Simulation summary

At the r2SCAN meta-GGA level, ordered Ta0.8Nb0.2C (space group R-3m, #166) shows a density of 13.03 g/cm³, a mean distance to the nearest neighbour of 2.230 Å, a lattice constant a of 3.161 Å, a lattice constant c of 38.72 Å and a mean distance from the Nb site to its 6 nearest neighbours of 2.248 Å.
According to r2SCAN+D3(BJ), AgGaS2 (silver gallium disulfide) (space group P-6m2, #187) has a density of 4.401 g/cm³, a mean distance to the nearest neighbour of 2.349 Å, a lattice constant a of 3.769 Å, a lattice constant c of 14.83 Å and a mean distance from the Ag site to its 4 nearest neighbours of 2.451 Å. In experiments on AgGaS2 (I-42d), the density is 4.58 g/cm³.
At the DFT (PBEsol) level, ZrCo2NiGe4 (space group Pm, #6) shows a density of 8.003 g/cm³, a mean distance to the nearest neighbour of 2.398 Å, a lattice constant a of 5.018 Å, a lattice constant b of 3.750 Å, a lattice constant c of 6.157 Å and a β of the conventional cell of 91.47 °.
According to DFT (PBE), Ru5Co3Ni2 (space group Cmmm) has a density of 10.78 g/cm³, a mean distance to the nearest neighbour of 2.581 Å, a lattice constant a of 3.676 Å, a lattice constant b of 18.40 Å, a lattice constant c of 3.643 Å and a mean distance from the Ru site to its 12 nearest neighbours of 2.592 Å.
According to DFT (PBE), TiNbN2 (space group P4/mmm) has a density of 6.834 g/cm³, a mean distance to the nearest neighbour of 2.126 Å, a lattice constant a of 3.080 Å, a lattice constant c of 12.97 Å and a mean distance from the Nb site to its 6 nearest neighbours of 2.189 Å.
At the DFT (PBEsol) level, Ba2BiNbO6 (space group P4/mmm) shows a density of 7.135 g/cm³, a mean distance to the nearest neighbour of 2.246 Å, a lattice constant a of 4.279 Å, a lattice constant c of 8.547 Å and a mean distance from the Ba site to its 12 nearest neighbours of 3.027 Å.
According to DFT (PBE), Ga2AlP2As (space group P3m1, #156) has a density of 3.857 g/cm³, a mean distance to the nearest neighbour of 2.401 Å, a lattice constant a of 3.949 Å, a lattice constant c of 9.669 Å and a mean distance from the Ga site to its 4 nearest neighbours of 2.428 Å.
According to PBE+D3(BJ), NbMoS4 (space group P-6m2, #187) has a density of 4.896 g/cm³, a mean distance to the nearest neighbour of 2.432 Å, a lattice constant a of 3.223 Å, a lattice constant c of 11.96 Å and a mean distance from the Nb site to its 6 nearest neighbours of 2.449 Å.
At the r2SCAN meta-GGA level, NaTiO2 (space group R3m, #160) shows a density of 4.037 g/cm³, a mean distance to the nearest neighbour of 2.128 Å, a lattice constant a of 2.953 Å, a lattice constant c of 16.80 Å and a mean distance from the Na site to its 6 nearest neighbours of 2.367 Å.
At the PBE+D3(BJ) level, W3TaSe4Te4 (space group Pmm2, #25) shows a density of 9.614 g/cm³, a mean distance to the nearest neighbour of 2.603 Å, a lattice constant a of 3.425 Å, a lattice constant b of 13.23 Å, a lattice constant c of 5.942 Å and a mean distance from the Ta site to its 6 nearest neighbours of 2.643 Å.
According to DFT (PBEsol), Pb2HfRuO6 (space group P4/mmm, #123) has a density of 10.12 g/cm³, a mean distance to the nearest neighbour of 2.156 Å, a lattice constant a of 4.008 Å, a lattice constant c of 8.073 Å and a mean distance from the Ru site to its 6 nearest neighbours of 1.994 Å.
At the DFT (PBE) level, Cu3AsS4 (space group P-43m, #215) shows a density of 3.462 g/cm³, a mean distance to the nearest neighbour of 2.287 Å, a lattice constant a of 5.737 Å and a mean distance from the As site to its 4 nearest neighbours of 2.215 Å. As measured, Cu3AsS4 (phase not stated) has a density of 4.37 g/cm³ (298 K, pycnometric).
According to DFT (PBEsol), ScAlO3 (scandium orthoaluminate) (space group R3c, #161) has a density of 4.062 g/cm³, a mean distance to the nearest neighbour of 1.917 Å, a lattice constant a of 5.073 Å, a lattice constant c of 13.20 Å and a mean distance from the Sc site to its 6 nearest neighbours of 2.120 Å. Experimentally, ScAlO3 (perovskite, Pnma) has a density of 4.28 g/cm³.
At the DFT (PBE) level, MgRuSb2 (space group R3m) shows a density of 6.064 g/cm³, a mean distance to the nearest neighbour of 2.679 Å, a lattice constant a of 4.243 Å, a lattice constant c of 19.43 Å and a mean distance from the Sb site to its first shell of neighbours of 2.750 Å.
According to r2SCAN meta-GGA, LiLaTa2O7 (space group I-4m2, #119) has a density of 6.941 g/cm³, a mean distance to the nearest neighbour of 2.017 Å, a lattice constant a of 3.872 Å, a lattice constant c of 19.78 Å and a mean distance from the Ta site to its 5 nearest neighbours of 1.946 Å.
At the PBE+D3(BJ) level, AlBNSb (space group P-6m2) shows a density of 4.083 g/cm³, a mean distance to the nearest neighbour of 2.008 Å, a lattice constant a of 3.477 Å, a lattice constant c of 6.740 Å and a mean distance from the Sb site to its 3 nearest neighbours of 2.008 Å.
At the DFT (PBEsol) level, Na3PS2Se2 (space group P21, #4) shows a density of 2.997 g/cm³, a mean distance to the nearest neighbour of 2.404 Å, a lattice constant a of 7.077 Å, a lattice constant b of 7.058 Å, a lattice constant c of 7.149 Å and a β of the conventional cell of 91.91 °.
According to DFT (PBEsol), Fe3Co2Mn (space group P-3m1) has a density of 8.525 g/cm³, a mean distance to the nearest neighbour of 2.426 Å, a lattice constant a of 3.969 Å, a lattice constant c of 4.860 Å and a mean distance from the Mn site to its 14 nearest neighbours of 2.591 Å.
At the DFT (PBE) level, LaAl2Zn2 (space group P-3m1) shows a density of 4.697 g/cm³, a mean distance to the nearest neighbour of 2.679 Å, a lattice constant a of 4.333 Å, a lattice constant c of 7.039 Å and a mean distance from the Zn site to its 4 nearest neighbours of 2.580 Å.
At the DFT (PBE) level, NiNbMo2 (space group Fm-3m) shows a density of 9.379 g/cm³, a mean distance to the nearest neighbour of 2.703 Å, a lattice constant a of 6.243 Å and a mean distance from the Ni site to its 8 nearest neighbours of 2.703 Å.
According to DFT (PBE), cubic BaTiO3 (space group Pm-3m) has a density of 5.930 g/cm³, a mean distance to the nearest neighbour of 2.180 Å, a lattice constant a of 4.027 Å and a mean distance from the Ba site to its 12 nearest neighbours of 2.848 Å. Measurements on BaTiO3 (Pm-3m) find a density of 6 g/cm³ (cubic perovskite, approximate) and a = 4.006 Å (cubic perovskite, ceramic, powder XRD Rietveld).
At the DFT (PBE) level, W4GaS8 (space group F-43m, #216) (biaxial ε_∥ = -0.75%, (001) plane) shows a density of 7.531 g/cm³, a mean distance to the nearest neighbour of 2.347 Å, a shortest distance from S to its first shell of neighbours of 2.321 Å, a longest distance from S to its first shell of neighbours of 2.603 Å and a strain normal to the (001) plane of 0.669 %.
According to r2SCAN meta-GGA, auricupride (AuCu3) (biaxial ε_∥ = -0.8%, (001) plane) has a density of 12.39 g/cm³, a mean distance to the nearest neighbour of 2.622 Å, a shortest distance from Au to its first shell of neighbours of 2.622 Å, a longest distance from Au to its first shell of neighbours of 2.647 Å and a strain normal to the (001) plane of 1.119 %.
According to DFT (PBE), B20 cobalt monogermanide (space group P213, #198) has a density of 8.772 g/cm³, a mean distance to the nearest neighbour of 2.379 Å, a lattice constant a of 4.636 Å and a mean distance from the Ge site to its 13 nearest neighbours of 2.667 Å. When it is measured, a = 4.637 Å (FeSi type (B20)). When CoGe (Ni3Sn4 type, C2/m) is measured, the density is 8.24 g/cm³ (pycnometric).